Calculated properties

compound  system  method  remark  result
hydroxylated hexagonal La2O3(0001) surface at a coverage of 10.0 OH nm⁻²  O atom (in C4H13N2OZr; bonded to H and Zr; accepting an H bond from O) of the adsorbed product of the step O-Zr(NMe2)3* + H2O → O-Zr(NMe2)2(OH)* + HNMe2 (earlier: Zr(NMe2)4 binds at O-H and loses NMe2 as HNMe2), 0.83 nm⁻² coverage  HSE06 ΔSCF on r2SCAN+rVV10 geometries  its lab check passed, but had no case like this; one of several forms of this termination; the surface is metastable, as it has a lower form; the substrate's O line converged slowly; the product may have lower forms; a little less sure, as it converged slowly  core-level O 1s binding-energy shift (relative to the substrate's own line) 2.24 eV
amorphous In-Ga-Zn-O (In:Ga:Zn = 1:3:6)  O atom (of a hydroxyl; neighbours Ga at 1.88 Å (which has 4 O), Zn at 2.03 Å (4 O); H at 0.985 Å; 0.99 Å from the defect) at interstitial H (charge -1; as a hydroxyl; nearest metals Zn at 2.2 Å, Zn at 2.4 Å, Ga at 2.4 Å, Zn at 2.7 Å and Zn at 2.8 Å)  LAK ΔSCF on r2SCAN geometries  a learned potential made the glass; metals trap two of the electrons, and in HSE06 such forms are almost never as stable as charge +1; includes a lasting rearrangement of the glass; without the cell's charged background, about 0.2 eV higher per unit of positive charge  core-level O 1s binding-energy shift (relative to its element's mean in the defect-free film) 1.83 eV
pristine copper (111) substrate  O atom (in C11H10Co2O5; bonded to C; O-C 1.16 Å; one of 4 alike) of the adsorbed product of the step CCTBA → CO* + C11H10Co2O5* (CCTBA dissociates at its Co-C bond), 1.14 nm⁻² coverage  r2SCAN ΔSCF on r2SCAN+rVV10 geometries  not checked against measurements; the product may have lower forms  core-level O 1s binding-energy shift (relative to O bonded to C in gaseous CCTBA, after adding the adsorbate-free surface's work function) -2.80 eV; initial-state part of the O 1s shift (relative to O bonded to C in gaseous CCTBA, after adding the adsorbate-free surface's work function) -0.37 eV; final-state (screening) part of the O 1s shift (relative to O bonded to C in gaseous CCTBA, after adding the adsorbate-free surface's work function) -2.43 eV
SiO2 on strained Si0.5Ge0.5(001) lattice-matched in plane to Si  O atom (bonded to 2 Si at 1.60 to 1.63 Å with an angle of 143°; 2.6 Å from the defect's centre; 1.3 Å into the Si0.5Ge0.5 from the interface) at interstitial H (charge +1; 1.8 Å into the Si0.5Ge0.5 from the interface) in a stack  PBEsol ΔSCF on HSE06 geometries  atoms' shifts narrowly missed their lab check; one small model of the interface; the alloy is an ordered stand-in; includes a wider rearrangement of the stack; a final state kept from drawing electrons into an empty level  core-level O 1s binding-energy shift (relative to the same atom without the defect) 0.71 eV; initial-state part of the O 1s shift (relative to the same atom without the defect) 0.65 eV; final-state (screening) part of the O 1s shift (relative to the same atom without the defect) 0.06 eV